We ran r2SCAN on Fe3Cr (space group Cmmm) and found that its magnetic moment at the Cr site is -0.61 Bohr magnetons.